First-principles data

With r2SCAN, we obtain for the Ge_Si–F_i complex in quartz (SiO2) (P3221) (net charge -1 e) (remark: such values missed their lab check) an initial-state Si 2p core-level binding energy shift relative to the pristine crystal for an atom 4.0 Å from the defect center of -1.11 eV. Calculations on C on Si's site next to interstitial Ni in diamond cubic Si (Fd-3m) (charge 0) with r2SCAN (remark: such values missed their lab check; one k-point can split like atoms by about 0.3 eV; the frozen core may make Si's shifts 10 to 20% too large) yield an initial-state Si 2p core-level binding energy shift relative to the pristine crystal for an atom 3.8 Å from the defect center of 0.16 eV, an initial-state Si 2p core-level binding energy shift relative to the pristine crystal for an atom 4.0 Å from the defect center of 0.07 eV, an initial-state Si 2p core-level binding energy shift relative to the pristine crystal for an atom 4.8 Å from the defect center of 0.03 eV and an initial-state Si 2p core-level binding-energy shift relative to the perfect crystal, averaged over 2 atoms 5.1 Å from the defect center of 0.01 eV. Calculations on B on C's site next to F on C's site in 4H-SiC (P63mc) (4H polytype, charge +2, on the C site with 4 Si at 1.89 Å and the C site with 4 Si at 1.88 to 1.90 Å) with r2SCAN (remark: such values missed their lab check; the frozen core may make Si's shifts 10 to 20% too large) yield an initial-state Si 2p core-level binding energy shift relative to the pristine crystal for an atom 1.4 Å from the defect center of 0.80 eV, an average initial-state Si 2p core-level shift (CLS, binding-energy scale) from pristine bulk for 2 atoms in the shell 2.6 Å from the defect center, lower in value of the shell's 2 environments of 0.07 eV, an initial-state ΔEB(Si 2p) w.r.t. perfect crystal (avg. of 2 atoms at r = 2.6 Å from defect center, higher-valued of 2 site types at this r) of 1.75 eV, an initial-state Si 2p core-level binding energy shift relative to the pristine crystal for an atom 3.3 Å from the defect center of 1.76 eV and an initial-state Si 2p core-level binding energy shift relative to the pristine crystal for an atom 3.4 Å from the defect center of 0.22 eV.